Computed values

| Formula | Functional | Remark | Result |
|---|---|---|---|
| single fluorine atom on the (110) face of tungsten | transition-state theory on RPBE with r²SCAN+rVV10's prefactor | the same calculation in r2SCAN+rVV10 missed its lab check on barriers; only a scale, as the barrier is under 3 kT | single-path hopping rate in the second most favorable direction at 400 °C 3e+11 s⁻¹ |
| single ruthenium atom on the (110) face of copper | transition-state theory on PBEsol with r²SCAN+rVV10's prefactor | the same calculation in r2SCAN+rVV10 missed its lab check on barriers; the adatom is metastable, as it's lower once it enters or rearranges the surface | single-path hopping rate in the second most favorable direction at 25 °C 2.3e-25 s⁻¹; single-path hopping rate in the second most favorable direction at 100 °C 7.3e-18 s⁻¹; single-path hopping rate in the second most favorable direction at 250 °C 2.5e-09 s⁻¹; single-path hopping rate in the second most favorable direction at 400 °C 0.00014 s⁻¹ |
| one adsorbed silver atom on a dimerized Si(100)-(2×1) surface whose dimer atoms each carry a single hydrogen atom | transition-state theory on r²SCAN+rVV10 | this method missed its lab check on barriers; it lies within the top layers, so is no ordinary adatom | single-path hopping rate in the second most favorable direction at 25 °C 2.4 s⁻¹; single-path hopping rate in the second most favorable direction at 100 °C 550 s⁻¹; single-path hopping rate in the second most favorable direction at 250 °C 280000 s⁻¹; single-path hopping rate in the second most favorable direction at 400 °C 8.8e+06 s⁻¹ |
| one adsorbed Ru atom on the bare (101̄0) surface of AlN | transition-state theory on rev-vdW-DF2 with r²SCAN+rVV10's prefactor | the same calculation in r2SCAN+rVV10 missed its lab check on barriers; assumes that the spin changes freely along the path; functionals disagree on its spin | single-path hopping rate in the second most favorable direction at 25 °C 2.7e-13 s⁻¹; single-path hopping rate in the second most favorable direction at 100 °C 2.5e-08 s⁻¹; single-path hopping rate in the second most favorable direction at 250 °C 0.012 s⁻¹; single-path hopping rate in the second most favorable direction at 400 °C 16 s⁻¹ |
| a single Cl adatom on bare NiSi(010), in the setting Pnma, whose b is the shortest axis | transition-state theory on RPBE with r²SCAN+rVV10's prefactor | the same calculation in r2SCAN+rVV10 missed its lab check on barriers; probably depends on the cell's size; the thin slab distorts; the surface is metastable, as it has a lower form | single-path hopping rate in the second most favorable direction at 25 °C 0.00015 s⁻¹; single-path hopping rate in the second most favorable direction at 100 °C 0.26 s⁻¹; single-path hopping rate in the second most favorable direction at 250 °C 1300 s⁻¹; single-path hopping rate in the second most favorable direction at 400 °C 150000 s⁻¹ |
| a single Ir adatom on Ir(110)-(1×2), with missing rows | transition-state theory on r²SCAN+rVV10 | this method missed its lab check on barriers | single-path hopping rate in the second most favorable direction at 25 °C 4.3e-14 s⁻¹; single-path hopping rate in the second most favorable direction at 100 °C 5.8e-09 s⁻¹; single-path hopping rate in the second most favorable direction at 250 °C 0.0041 s⁻¹; single-path hopping rate in the second most favorable direction at 400 °C 7.2 s⁻¹ |
| one adsorbed copper atom on a dimerized Ge(100)-(2×1) surface whose dimer atoms each carry a single hydrogen atom | transition-state theory on HSE06//r²SCAN+rVV10 with r²SCAN+rVV10's prefactor | the same calculation in r2SCAN+rVV10 missed its lab check on barriers; the adatom is metastable, as it's lower once it enters or rearranges the surface | single-path hopping rate in the second most favorable direction at 25 °C 4.1e+08 s⁻¹; single-path hopping rate in the second most favorable direction at 100 °C 2.2e+09 s⁻¹; single-path hopping rate in the second most favorable direction at 250 °C 1.5e+10 s⁻¹; single-path hopping rate in the second most favorable direction at 400 °C 4.4e+10 s⁻¹ |
| single Cu adatom on Mo(110) covered by one pseudomorphic Ru layer | transition-state theory on r²SCAN+rVV10 | not checked against measurements; a lower route may have been missed; the added element's arrangement is assumed; the prefactor is assumed, and may be tenfold off | single-path hopping rate in the second most favorable direction at 25 °C 46 s⁻¹; single-path hopping rate in the second most favorable direction at 100 °C 7200 s⁻¹; single-path hopping rate in the second most favorable direction at 250 °C 2.3e+06 s⁻¹; single-path hopping rate in the second most favorable direction at 400 °C 5.6e+07 s⁻¹ |
| single copper atom on the (110) face of rhodium | transition-state theory on r²SCAN+rVV10 with PBEsol's prefactor | this method missed its lab check on barriers; the slab's magnetism may be an artefact | single-path hopping rate in the second most favorable direction at 25 °C 1.7e-09 s⁻¹; single-path hopping rate in the second most favorable direction at 100 °C 3.3e-05 s⁻¹; single-path hopping rate in the second most favorable direction at 250 °C 2.5 s⁻¹; single-path hopping rate in the second most favorable direction at 400 °C 1300 s⁻¹ |
| one adsorbed Ti atom on the bare (101̄0) surface of GaN | transition-state theory on PBEsol with r²SCAN+rVV10's prefactor | the same calculation in r2SCAN+rVV10 missed its lab check on barriers; the adatom is metastable, as it's lower once it enters or rearranges the surface | single-path hopping rate in the second most favorable direction at 25 °C 1.4e-40 s⁻¹; single-path hopping rate in the second most favorable direction at 100 °C 6.9e-30 s⁻¹; single-path hopping rate in the second most favorable direction at 250 °C 1.1e-17 s⁻¹; single-path hopping rate in the second most favorable direction at 400 °C 6.6e-11 s⁻¹ |
| single copper atom on the clean, distorted (100) face of cubic TaN | transition-state theory on RPBE with rev-vdW-DF2's prefactor | the same calculation in r2SCAN+rVV10 missed its lab check on barriers; a soft, vacancy-free slab, unlike the real crystal | single-path hopping rate in the second most favorable direction at 25 °C 3.6e+08 s⁻¹; single-path hopping rate in the second most favorable direction at 100 °C 2e+09 s⁻¹; single-path hopping rate in the second most favorable direction at 250 °C 1.4e+10 s⁻¹; single-path hopping rate in the second most favorable direction at 400 °C 4.3e+10 s⁻¹ |
| one adsorbed Cu atom on the bare (110) surface of GaAs | transition-state theory on r²SCAN+rVV10 | this method missed its lab check on barriers; the adatom is metastable, as it's lower once it enters or rearranges the surface | single-path hopping rate in the second most favorable direction at 25 °C 0.00041 s⁻¹; single-path hopping rate in the second most favorable direction at 100 °C 0.55 s⁻¹; single-path hopping rate in the second most favorable direction at 250 °C 2000 s⁻¹; single-path hopping rate in the second most favorable direction at 400 °C 190000 s⁻¹ |